Calculated properties

crystal	space group	case	method	remark	result
terbium-doped ZrO₂ in the polar Pca2_1 phase, Tb on 18.8% of cation sites with compensating V_O on 4.69% of O sites	-	no applied stress, one SQS realization with cell contents Zr₂₆Tb₆O₆₁	r2SCAN+rVV10	the polar phase is strongly distorted; a more distorted form of the stress-free polar phase is lower	mass density ρ 6.401 g/cc; effective frequency of the polar phonons 265 cm^-1
polar o-phase ZrO₂ with Ce replacing 12.5% of the cations plane by plane, in adjacent cation planes normal to its a axis	-	stress-free Zr₂₈Ce₄O₆₄ cell, monodomain, 1 = long axis, 3 = polarization direction with fluorite as the nonpolar reference	r2SCAN+rVV10	not checked against measurements	33 component of the piezoelectric stress tensor e -2.13 C m⁻²; 31 component of the piezoelectric stress tensor e -1.67 C m⁻²; 32 component of the piezoelectric stress tensor e -2.12 C m⁻²; 15 component of the piezoelectric stress tensor e -0.21 C m⁻²; 24 component of the piezoelectric stress tensor e 0.72 C m⁻²
layered h-Al₀.₆₇Sc₀.₃₃N (constrained flat) doped with 8.33 cat.% Si and with C on 8.33% of the anion sites	-	no applied stress, one SQS realization with cell contents Al₂₈Sc₁₆Si₄C₄N₄₄	LDA	not checked against measurements	unit-cell edge length a 3.394 Å; cell parameter c 4.266 Å
fluorinated m-HfO₂(1̄11) slab with F coverage of 18.3 nm⁻²	-	one impact of a neutral 75 eV Ar atom, 0° incidence, targeted 0.1 Å from the highest atom, which is F, passing 0.08 Å from F 1.8 Å over the top and 0.69 Å from Hf level with the top, 0 K slab	RPBE on r2SCAN geometries	not checked against measurements; one trajectory, not a mean	permanent energy change of the relaxed substrate and any sputtered or scattered species at rest, referenced to the unbombarded substrate and free projectile 5.35 eV
hexagonal La2O3	P-3m1	Hf on La's site next to interstitial H, charge -1, spin 1/2, about Cs symmetry	HSE06	a lower, rearranged state exists; the cell is far too small for this state	integrated spin density summed over all H sites 0.00 electrons; integrated spin density summed over all Hf sites 0.00 electrons; integrated spin density summed over all La sites 0.53 electrons; integrated spin density summed over all O sites 0.46 electrons
initially pristine α-Al₂O₃(0001) with HF adsorbed at 7.3 nm⁻²	-	removal of one surface atom as AlF3(g), 1.37 nm² supercell	RPBE//r2SCAN+rVV10	not checked against measurements; a rebuilt layer, which a real surface needn't reach; an upper bound	ΔE_rem (minimum over sites found, any ligands supplied by the surface) 2.59 eV
the reaction RhH(CO)4* → Rh(CO)4* + H* on Rh(111) precovered with 9.9 H per nm²	-	1.01 nm² cell	rev-vdW-DF2	this method missed its lab check on clean surfaces' barriers; an adsorbed state may be short-lived; it may split as it lands	activation energy from the adsorbed reactant 0.02 eV
bond scission in SiBrN(CH₃)₂* yielding SiN(CH₃)₂* + Br* on Si-terminated HfSi(210) (axes chosen so that b < c < a)	-	-	harmonic transition-state theory on r2SCAN+rVV10//rev-vdW-DF2	the same calculation in rev-vdW-DF2 missed its lab check on barriers	log10(k_f/s⁻¹) at 200 °C 11.7; log10(k_f/s⁻¹) at 300 °C 11.9; log10(k_f/s⁻¹) at 400 °C 12.0; common logarithm of the rate constant of the back reaction in s⁻¹ per site, at 300 °C and unit coverages 9.3
3C-SiC	-	yttrium dopant on a silicon site, charge state +1, 2 unpaired electrons, free-carrier scattering neglected	r2SCAN + T-matrix and Boltzmann transport	this method missed its lab check on dopants that give free carriers; the defect's scattering is probably a little low; leaves out scattering by the defect's spin or reorientation; may not be converged in the phonon mesh	lattice thermal conductivity at 300 K for a defect concentration of 1 × 10¹⁷ cm⁻³ 500 W/(m K); κ_L at 300 K with 1 × 10¹⁸ defects/cm³ 471 W/(m K); lattice thermal conductivity κ_l (300 K, 1e19 defects/cm³) 363 W/(m K); κ_L at 300 K with 1 × 10²⁰ defects/cm³ 169 W/(m K)
amorphous gallium-zinc oxide (1:1 Ga:Zn)	-	O atom (bonded to 1 Ga and 2 Zn; 2.36 Å from the defect) at interstitial H (charge -1; as a hydroxyl; nearest metals Zn at 2.4 Å, Zn at 2.4 Å, Zn at 2.6 Å, Zn at 2.7 Å and Zn at 3.2 Å)	LAK on r2SCAN geometries	such values missed their lab check; a learned potential made the glass; metals trap two of the electrons; includes a lasting rearrangement of the glass	¹⁷O quadrupolar coupling constant C_Q 4.15 MHz
TiSi	Pnma	P on Si's site near Si on Ti's site	RPBE	not checked against measurements	formation energy relative to that of off-center P on Ti's site -0.03 eV
sphalerite-structure AlN:(Ga,La) with 12.5 at.% Ga and 12.5 at.% La relative to all cations	-	no applied stress, one SQS realization with cell contents Al₃₆Ga₆La₆N₄₈	LDA	not checked against measurements	unit-cell edge length a 4.493 Å
wurtzite GaN	-	boron dopant on a gallium site adjacent to beryllium at an interstitial site, charge +1, spin 1/2, about Cs symmetry, nucleus: Ga with 4 N at 1.94 to 2.04 Å, 3.29 Å from the atom with the most spin	PBEsol on HSE06 geometries	this charge is never the stable one; the isotropic part lacks core polarization	isotropic hf interaction constant a of ⁶⁹Ga 376 MHz; anisotropic part (A∥ − a_iso)/2 of the ⁶⁹Ga hyperfine interaction 9.99 MHz
a-InGaZnO₄	-	Ga atom (bonded to 5 O; 3.47 Å from the defect) at interstitial H (charge -1; as H on metal; nearest metals Zn at 1.6 Å, In at 1.9 Å, Zn at 2.5 Å, Ga at 3.5 Å and Ga at 3.5 Å)	LAK on r2SCAN geometries	such values missed their lab check; a learned potential made the glass; usually not the lowest form at this charge	⁷¹Ga quadrupole coupling constant (C_Q) 19.3 MHz
H₂O(ads) → OH(ads) + H(ads) on Ru(101̄5) with 2.2 nm⁻² of preadsorbed trimethylenemethane	-	1.35 nm² cell, tmm: trimethylenemethane	r2SCAN+rVV10//rev-vdW-DF2	the same calculation in rev-vdW-DF2 missed its lab check on clean surfaces' barriers; the layer has a lower arrangement that the search missed; counts from the reactant's rearranged layer; the search may have missed a lower arrangement of the layer	TS energy shift, covered minus clean surface, gas-referenced 0.45 eV
reaction TiBr₄(g) + 8 SiH₂I₂(g) → TiSi₂(s) + 4 SiI₄(g) + 2 SiBr₂(g) + 8 H₂(g), per TiBr₄ consumed	-	-	r2SCAN+rVV10//rev-vdW-DF2	this method missed its lab check, putting depositions too far uphill	reaction energy from total electronic energies 3.46 eV; thermodynamic driving force as ΔG of reaction at 200 °C, each gas at 1 bar 1.03 eV; thermodynamic driving force as ΔG of reaction at 300 °C, each gas at 1 bar 0.59 eV; thermodynamic driving force as ΔG of reaction at 400 °C, each gas at 1 bar 0.14 eV
IrAl	Pm-3m	Mn migration by the vacancy mechanism, on Al's site, paired with a vacancy of Al	r2SCAN	not checked against measurements; the ideal crystal is unstable in this method	solute–vacancy binding enthalpy at 0 K (positive when the pair is bound) -0.15 eV
reaction Si3H8* → SiH3SiHSiH3* + H* on Si-terminated PtSi(011) (axes b < a < c) precovered with 4.4 PF3 per nm²	-	supercell area of 1.58 nm²	harmonic transition-state theory on rev-vdW-DF2	this method missed its lab check on clean surfaces' barriers; the layer has a lower arrangement that the search missed; the search may have missed a lower arrangement of the layer; may be too fast, as any rise to the separated fragments isn't counted	log10(k_f/s⁻¹) at 200 °C 8.6; log10(k_f/s⁻¹) at 300 °C 9.0; log10(k_f/s⁻¹) at 400 °C 9.3; common logarithm of the reaction probability per surface collision from the gas phase at 300 °C, layer blocking not included -3.4
Te-doped GaP (F-43m, 6.25% of P sites substituted, 1.5×10²¹ cm⁻³)	-	periodic dopants in charge state q = 0, undoped lattice parameters from r2SCAN, w/o SOC	r2SCAN	not checked against measurements	cell volume times rms matrix element of the dopant potential between conduction states separated by 1.15 Å⁻¹ and lying 0.03 eV from the band edge 93 eV Å³
NiSi	Pnma	defect pair of interstitial hydrogen and off-center carbon substituting for nickel, MnP prototype, 96-site supercell, pair distance 2.57 Å, 1 common host neighbour, C coordinated by 4 Si and 1 Ni, H by 2 Ni and 2 Si	r2SCAN	-	nearest H–Ni separation 1.75 Å
C on Si's site near the interface of SiO2 on the polar faces of 4H-SiC	-	1.3 Å into the amorphous SiO2 from interface 2, the C face, (000-1), of 4H-SiC against SiO2, at a site bonded to 4 O	HSE06	one site in one model; a metastable level; involves a charge that breaks a bond of the interface's own; this method missed its lab check; includes rebonding	vertical -1-to-0 level measured from the valence band maximum of 4H-SiC 0.52 eV; reorganization energy in the final charge state, q = -1 → 0 2.12 eV; offset ΔQ of the potential energy minima in the configuration coordinate diagram, 0/-1 8.6 amu^½ Å
zincblende Si₀.₅Ge₀.₅	-	technetium dopant on a silicon site, an ordered alloy, charge 0, spin 1/2, about D2d symmetry, nucleus: Tc with 4 Ge at 2.42 to 2.43 Å, part of the defect and with the most spin	r2SCAN on HSE06 geometries	not checked against measurements	e²qQ/h of ⁹⁹Tc -32.2 MHz
MoHCp(CO)3 adsorbed on Mo(110) precovered with 11.4 O per nm²	-	supercell area of 1.75 nm²	RPBE//rev-vdW-DF2	the same calculation in rev-vdW-DF2 missed its lab check on clean surfaces; a bond is so stretched that an adsorbate may be little more than its pieces; it may split as it lands; the layer has a lower arrangement that the search missed	energy of adsorption (negative = exothermic) -0.39 eV
antipolar orthorhombic (Pbca) HfO2 with La on 6.25% of the cation sites and V on 6.25% of the cation sites	-	stress-free, one quasi-random Hf28La2V2O64 cell	LDA	not checked against measurements	relative energy with respect to the ferroelectric Pca2_1 phase -5.9 meV per formula unit
interstitial O close to the interface of Al₂O₃ on the Ga-terminated (001) surface of GaAs	-	0.7 Å into the GaAs from interface 2, the lower cation-terminated (001) face of GaAs against Al2O3, bonded to 4 Al at charge 0, bonded to 2 Al at charge -2	HISS	one site in one model; shallow levels aren't counted; the defect moves or rebonds away from this site; its depth differs with its charge	stable charge state at the VBM of GaAs 0.00 e; stable defect charge state at E_F = E_C of GaAs -2 e
interstitial hydrogen in amorphous indium aluminum zinc oxide (In:Al:Zn = 3:1:2)	-	E_F at CBM, ½H₂ as reference state, 154-atom structure no. 3	r2SCAN	a learned potential made the glass; not checked against measurements	E_form (q = +1, most stable site) -1.37 eV; energy of formation at the most favourable site (charge -1, only the hydride included at -1) 0.83 eV
HfSiO₄	I4₁/amd	silicon on the hafnium site adjacent to hydrogen at an interstitial site, charge +2, spin 1/2, about C1 symmetry, nucleus: O with 1 Si at 1.64 Å and 2 Hf at 2.16 to 2.23 Å, 2.5 Å from the atom with the most spin	HSE06	-	¹⁷O principal hyperfine coupling constant (smallest in magnitude) -0.10 MHz; ¹⁷O HFC principal value A_ii (second largest in magnitude) 0.55 MHz; ¹⁷O A-tensor eigenvalue of largest magnitude -62.8 MHz; core contribution to the ¹⁷O Fermi contact term 17.5 MHz
the reaction AlH3Cl* → AlH2Cl* + H* on Al/Cu-terminated θ-CuAl2(101)	-	-	rev-vdW-DF2	-	Al-H bond length in the transition state (breaking bond) 1.81 Å; ν_imag of the transition state (magnitude, slab frozen) 78 cm^-1; net QTAIM charge on the adsorbate in the transition state -0.72 e; ZPE(TS) − ZPE(reactant state) -0.02 eV
Si(001)-2×1 surface without adsorbates	-	band of the symmetric Si-Cl stretch of Cl bonded to Si (mixed with the Ge-Si stretch of Si bonded to three Cl and Ge; one mode per cell) at the reacting site after the step SiHCl3(g) → SiCl3* + H* (at the two atoms of one dimer (bare Ge and bare Ge)), 2.4 nm² surface cell	r2SCAN+rVV10	the product may have lower forms	avg. bond length (stretching bonds) 2.051 Å; k_∥ (Cartesian, interatomic, along the bond) 14.1 eV/Å²; contrib. of named motion to band 60 %
single O vacancy in the near-interface region of an amorphous SiO₂/(2̄01)-oriented β-Ga₂O₃ structure	-	1.0 Å into the β-Ga₂O₃ layer from interface 1, site with 3 gallium neighbours	r2SCAN	one site in one model; the same calculation in HSE06 missed its lab check	U_eff = E(q+1) + E(q−1) − 2E(q) at q = +1 -0.27 eV
amorphous multicomponent oxide with In, Ga and Zn cations in a mole ratio of 1:3:6	-	Zn atom (bonded to 5 O; to 4 O without the defect; 3.13 Å from the defect) at an O vacancy (charge +2; the missing O was bonded to 1 In and 3 Zn; nearest metals Zn at 2.2 Å, Zn at 2.2 Å, Zn at 2.3 Å, In at 2.4 Å and Zn at 3.0 Å)	r2SCAN	not checked against measurements; a learned potential made the glass; includes a lasting rearrangement of the glass; without the cell's charged background, about 0.2 eV higher per unit of positive charge; with the core hole its sign may differ	initial-state chemical shift of the Zn 1s binding energy from its mean in the defect-free film -0.03 eV; ΔE_B(Zn 1s, initial state) with respect to the same site in the defect-free cell -0.17 eV
amorphous In-Ga oxide (In:Ga = 1:2)	-	O atom (neighbours Ga at 1.84 Å (which has 5 O), Ga at 1.93 Å (5 O), Ga at 2.07 Å (5 O)), defect-free, quenched sample 1, 1 eV broadening, energy scale calibrated to ZnO's measured peak	r2SCAN with half a core hole	such values missed their lab check; a learned potential made the glass	leading-edge position of the O K-edge XAS at σ_abs = 0.25 Mb 532.56 eV; absorption-weighted mean photon energy ⟨E⟩ at the O K edge from 528 to 548 eV 539.21 eV; O K-edge XANES peak energy (peak 1 of 2) 537.3 eV; O K-edge photoabsorption peak location (no. 2 of 2) 544.8 eV